First-principles data

Q: What does r²SCAN give for BaSrHfSnO₆ (No. 85)?
A: The total energy with respect to the I4̄-ordered phase is -2.265 meV per atom.

Q: What does PBE give for Ga₂AlP₂Sb (No. 156)?
A: The incompressibility is 62 GPa.